{"compound": "ScPdCu₃Ni", "space_group": "R3m", "method": "r2SCAN", "density [g/cm³]": 8.381, "mean distance to the nearest neighbour [Å]": 2.539, "lattice constant a [Å]": 4.813, "lattice constant c [Å]": 11.87, "mean distance from Ni to its 6 nearest neighbours [Å]": 2.418, "mean distance from Cu to its 6 nearest neighbours [Å]": 2.410}
{"compound": "Cu₃IrIn₈", "space_group": "Pm3̄m", "method": "r²SCAN+D3(BJ)-ATM+SOC", "volume [Å³/atom]": 20.7}
{"compound": "Ge₃AsP₂", "space_group": "C2/m", "system": "nanosheet, 1-layer", "method": "rVV10", "energy of formation [eV/atom]": 0.07}
{"compound": "Ta6Ru5Rh", "system": "(100) film, about 12 Å thick ({110} on the underlying tetragonal axes)", "method": "PBEsol", "work function [eV]": 4.58}
{"compound": "Mg₅In₂Ga", "space_group": "I4/mmm", "method": "r²SCAN+SOC", "remark": "doubtful: it includes the strain energy of another functional's geometry", "energy of formation [eV/atom]": -0.10}
{"compound": "Sn₃GeSe₄", "space_group": "Pm", "system": "Bi at the Se position (site 1 of 4), substitution level 1/16", "method": "mBEEF", "remark": "doubtful: it includes the strain energy of another functional's geometry", "substitution energy [eV]": 1.54}
{"compound": "Ti₂WMoS₈", "space_group": "Pmm2", "system": "neutral Mo on the Ti site (site 1 of 2), calculated in a cell of 24 atoms", "method": "HSE06+D3(BJ)", "density of states within about 0.4 eV of the Fermi level [states/eV per atom]": 0.347}
{"compound": "Pd₄Cu₃Ga₂", "system": "(101̄0)-oriented slab, ~7 Å thick, indexed on the ordered crystal's axes, outermost Cu replaced by Zn", "method": "HISS", "remark": "doubtful", "density of states within about 0.2 eV of the Fermi level [states/eV per atom]": 0.284}
{"compound": "ThSi2-type yttrium disilicide", "method": "HISS", "calculated band gap [eV]": 0.00, "lab value": "YSi2 (phase not stated): band gap 0 eV (metallic, no gap)"}
{"compound": "BaCaIrGa", "space_group": "R3m", "system": "(11-20) surface, 4.3 Å film", "method": "HSE06", "density of states within about 0.2 eV of the Fermi level [states/eV per atom]": 0.574}
{"compound": "copper monoxide", "space_group": "I4/m", "system": "neutral interstitial H atom, O-rich environment, 32 atoms per supercell", "method": "r²SCAN-L", "remark": "doubtful: it includes the strain energy of another functional's geometry", "defect formation energy [eV]": -0.01}
{"compound": "Sc3PdGe3", "space_group": "C2/m", "system": "(001) surface, 12.3 Å film", "method": "r2SCAN", "work function [eV]": 3.63}
{"compound": "(001)-oriented lutetium orthoniobate surface", "space_group": "C2/m", "system": "film thickness 13.5 Å", "method": "PBEsol", "ionization energy [eV]": 7.41}
{"compound": "In₉GaSn₂", "space_group": "P4/mmm", "system": "neutral Sn monovacancy, calculated in a cell of 24 atoms", "method": "PBEsol", "mean outward shift of the defect site's first shell of neighbours [Å]": -0.081, "largest shift of a host atom [Å]": 0.141}
{"compound": "Fe₄PdNi₇", "space_group": "P1̄", "system": "neutral Pd on the Fe site (next to 3 Fe, 8 Ni and 1 Pd), 24-atom supercell, elemental reference states", "method": "HSE06", "remark": "doubtful: it includes the strain energy of another functional's geometry", "defect formation energy [eV]": -0.19}
{"compound": "TaNb2MoW2", "space_group": "C2/m", "method": "r2SCAN", "energy of formation [eV/atom]": -0.07}
{"compound": "antifluorite Mg2Ge", "space_group": "Fm-3m", "system": "Re substituting for Mg, 1 in 16", "method": "r²SCAN+rVV10", "substitution energy [eV]": 3.76}
{"compound": "TaMo₃", "space_group": "P4/mmm", "system": "neutral Mo monovacancy (site 1 of 4), Ta-rich environment, 32 atoms per supercell", "method": "PET-OMat-S (machine-learned potential)", "defect formation energy [eV]": 2.92}
{"compound": "Ge11SiC4", "space_group": "Pm", "system": "neutral Si interstitial, 48-atom cell", "method": "r2SCAN", "calculated gap between filled and empty levels [eV]": 0.000}
{"compound": "Pt₂Te₃", "space_group": "C2/m", "system": "Mg at the Pt position (next to 3 Pt and 3 Te), substitution level 1/12", "method": "rVV10", "density of states within about 0.4 eV of the Fermi level [states/eV per atom]": 0.411}
{"compound": "La3Bi2Se", "space_group": "P-3m1", "method": "HSE03", "calculated band gap [eV]": 0.00}
{"compound": "(110)-oriented MgZn₂Te₃ surface", "space_group": "C222₁", "system": "film thickness 11.8 Å", "method": "HLE16", "ionization energy [eV]": 6.98}
{"compound": "(101̄0)-oriented Pb₄S₂SeTe surface", "space_group": "R3̄m", "system": "film thickness 3.7 Å", "method": "SOGGA", "electron affinity [eV]": 3.78}
{"compound": "Ge9Si5", "space_group": "Cm", "system": "neutral Si vacancy (site 4 of 5), 42-atom cell", "method": "HSE06", "calculated widest gap near the Fermi level [eV]": 0.293, "calculated gap between filled and empty levels [eV]": 0.000}
{"compound": "(100)-oriented LiEuO₂ surface", "space_group": "Pnma", "system": "film thickness 16.9 Å", "method": "HSE06", "ionization energy [eV]": 6.19}
{"compound": "GaAl₄P₄As", "space_group": "I4̄", "system": "neutral Ga on the P site, calculated in a cell of 40 atoms", "method": "WC", "remark": "doubtful", "calculated widest gap near the Fermi level [eV]": 0.408}
{"compound": "CoPt2Pd", "space_group": "P4/mmm", "system": "(110) surface, 5.7 Å film", "method": "PBEsol", "work function [eV]": 5.33}
{"compound": "NbPd₃Zn₂", "space_group": "P4/mmm", "system": "Ti at the Nb position, substitution level 1/4", "method": "r²SCAN+SOC", "remark": "doubtful: it includes the strain energy of another functional's geometry", "substitution energy [eV]": -0.39}
{"compound": "Au₂Cu", "space_group": "I4/mmm", "system": "Cd at the Au position, substitution level 1/18", "method": "HSE06", "remark": "doubtful: the cells may differ in a second way, such as a distortion that only some of them made, so their differences needn't come from the stated change", "density of states within about 0.4 eV of the Fermi level [states/eV per atom]": 0.230}
{"compound": "HfAuAl", "space_group": "P6̄m2", "system": "neutral Au monovacancy, calculated in a cell of 36 atoms", "method": "PBEsol", "remark": "doubtful", "density of states within about 0.4 eV of the Fermi level [states/eV per atom]": 0.541}
{"compound": "ZrS2I2", "space_group": "P-1", "method": "PET-OMAD-S+D3(BJ) (machine-learned potential)", "energy of formation [eV/atom]": -1.28}
{"compound": "Y₂AuIn₈", "space_group": "Cmmm", "system": "La at the Y position, substitution level 1/6", "method": "PBEsol", "lattice constant a [Å]": 6.635, "lattice constant b [Å]": 6.642, "lattice constant c [Å]": 11.99, "mean distance from the doped site to its 13 nearest neighbours [Å]": 3.328, "change in volume per atom [%]": 1.055}